Calculated properties

orthorhombic K2HfO3 (Immm, #71)
functional: r2SCAN
net magnetization: 0.00 μB/atom

monoclinic SrB2O4 (strontium metaborate) (C2/c, #15)
functional: r²SCAN+rVV10
bulk modulus: 78 GPa

orthorhombic La5AgTi2O7S5 (Pnma, #62)
functional: HSE06
computed Eg: 2.71 eV
experiment: band gap 2.2 eV

V2O5 (Cc)
functional: r2SCAN
density: 2.27 g cm⁻³
E_hull (compound itself excluded from the hull): 45 meV atom⁻¹
atomisation energy per atom: 5.80 eV per atom
experiment: V2O5 (Pmmn): cohesive energy 5.6292 eV per atom (0 K); V2O5 (orthorhombic, Pmmn): density 3.36 g/cm³